Computed values

With DFT-PBEsol, we obtain for alpha-rubidium azide an elastic constant C44 of 8.78 GPa, a Poisson's ratio (Hill average) of 0.277, a longitudinal speed of sound in a polycrystal of 3.440 km/s, a transverse speed of sound in a polycrystal of 1.911 km/s and an elastic Debye temperature of 240.5 K.
With HSE06+D3(BJ), we obtain for InGa3TeSe3 [#156] a theoretical widest gap near the Fermi level of 1.216 eV and a theoretical gap between filled and empty levels of 1.216 eV.
Calculations on the barium tungsten oxide Ba2WO5 [#62] with SOGGA (remark: doubtful: it includes the strain energy of another functional's geometry) yield a formation energy of -2.75 eV/atom.
With WC, we obtain for intermetallic MnAu2Ga(110) [#225] (8.9 Å thick) (remark: doubtful: it includes the strain energy of another functional's geometry) a surface energy of 1.16 J/m2.
Calculations on a neutral Sr self-interstitial in strontium magnesium titanium oxide SrMg2Ti2O7 [#44] (24-atom supercell) with DFT-r2SCAN yield a largest shift of a host atom of 1.229 Å.
With r2SCAN+D3(BJ), we obtain for NaCl-type cerium monoxide (remark: doubtful: it includes the strain energy of another functional's geometry) a formation energy of -3.15 eV/atom.
With HSE12s, we obtain for intermetallic Hf4MoPd3(110) [#123] (6.9 Å thick) (remark: doubtful: it includes the strain energy of another functional's geometry) a surface energy of 1.86 J/m2.
With vdW-DF2, we obtain for substitutional Ni on the Ir site in calcium manganese iridium germanide CaMnIrGe2 [#119] (20% Ni doping) a density of states within about 0.4 eV of the Fermi level of 0.573 states/eV per atom, a spin polarisation near the Fermi level of -25.61 %, a net spin moment of the cell of 11.52 μB and a largest spin moment on one atom of 2.402 μB.
With DFT-PBEsol, we obtain for substitutional Zn on the Ag site in intermetallic AgCu7 [#69] (on 1 of 4 sublattice sites) a density of states within about 0.4 eV of the Fermi level of 0.298 states/eV per atom.
Calculations on InGa3P2Sb2 [#5] with PBEsol+D3(BJ) yield a hole mass (harmonic mean over directions) of 0.082 m_e.
Calculations on a (110)-oriented film of intermetallic Sr4RhAg2 (~13 Å thick, indexed on the ordered crystal's axes, outermost Sr replaced by Ca) with DFT (LDA) yield a theoretical band gap of 0.00 eV.
With DFT-PBEsol, we obtain for a (11-20)-oriented surface of calcium nickel silicide CaNiSi2 [#194] (7.7 Å thick) a density of states within about 0.2 eV of the Fermi level of 0.421 states/eV per atom.
With DFT-PBEsol, we obtain for the scandium zinc tin silicide Sc6Zn6SnSi2 [#12] a reflectance at 589 nm of 50.50 %, a refractive index at 589 nm of 3.106, an extinction coefficient at 589 nm of 2.871, a refractive index at 193 nm of 1.220 and an extinction coefficient at 193 nm of 2.377.
Calculations on substitutional Sb on the Te site (4-fold site) in gold indium telluride AuInTe2 [#4] (on 1 of 16 sublattice sites) with DFT-r2SCAN (remark: doubtful: it includes the strain energy of another functional's geometry) yield a substitution energy of 0.80 eV.
With DFT-r2SCAN, we obtain for a neutral C interstitial defect in intermetallic MgAg8Sn2 [#2] (supercell size: 33 atoms, reference: pure elements) a formation energy of 3.46 eV.
Calculations on substitutional Mn on the Si site in nickel monosilicide (NiSi) [#59] (on 1 of 16 sublattice sites) with DFT-r2SCAN yield a substitution energy of 0.39 eV.